{"compound": "Y5Se5S2", "space_group": "C2/m", "system": "P substituting for S, 1 in 6", "method": "HSE", "substitution energy [eV]": 1.48}
{"compound": "T′-lanthanum copper oxide", "system": "arsenic-for-oxygen substitution (As_O) (6-fold site), 1/20 substitution", "method": "SevenNet-l3i5 (machine-learned potential)", "substitution energy [eV]": 3.54}
{"compound": "ScMnFe4", "space_group": "F-43m", "system": "Ru substituting for Fe, 1 in 16", "method": "r2SCAN+rVV10", "substitution energy [eV]": -0.55}
{"compound": "BaGe2Mg2Zn2", "space_group": "R-3m, no. 166", "system": "silicon-for-germanium substitution (Si_Ge), 1/8 substitution", "method": "HSE", "substitution energy [eV]": 0.39}
{"compound": "Heusler Co2FeGe", "space_group": "Fm-3m, no. 225", "system": "zirconium-for-iron substitution (Zr_Fe), 1/8 substitution", "method": "PET-OMat-S (machine-learned potential)", "substitution energy [eV]": -0.52}
{"compound": "IrMoTiZr", "space_group": "F-43m, no. 216", "system": "hafnium-for-titanium substitution (Hf_Ti), 1/8 substitution", "method": "r²SCAN", "substitution energy [eV]": 0.06}
{"compound": "CoSn2 (cobalt distannide)", "space_group": "I4/mcm, no. 140", "system": "gallium-for-cobalt substitution (Ga_Co), 1/8 substitution", "method": "r²SCAN", "substitution energy [eV]": 0.66}
{"compound": "Ba2Bi2Ge", "space_group": "C2/m, no. 12", "system": "calcium-for-barium substitution (Ca_Ba) (10-fold site), 1/12 substitution", "method": "WC", "remark": "doubtful: it includes the strain energy of another functional's geometry", "substitution energy [eV]": 0.79}